{"formula": "6H-carborundum", "case": "Cu_Si center", "xc": "r2SCAN, against HSE06's band edges", "donor transition level below the conduction band minimum [eV]": 2.39, "acceptor level above the VBM [eV]": 1.51, "depth of the defect's deepest level from the nearer band edge [eV]": 1.41}